## surface reaction SiClOCH(CH₂N(CH₃)₂)(CH₃)(ads) → SiOCH(CH₂N(CH₃)₂)(CH₃)(ads) + Cl(ads) on NiSi₂(111) with Si termination
rev-vdW-DF2 results
remark: not checked against measurements
reaction energy E_rxn, non-interacting separate adsorbates: -0.18 eV